Calculated properties

- Cu4IrMo (F-43m): PET-OMAD-S (machine-learned potential) average volume per atom 12.2 A^3/atom
- Mg2HgZnS4 (Cm): r²SCAN average volume per atom 22.6 A^3/atom
- CaPb3O4 (Cmmm): WC average volume per atom 16.6 A^3/atom
- TaHfGe (P4/nmm): PET-OMat-S (machine-learned potential) average volume per atom 18.5 A^3/atom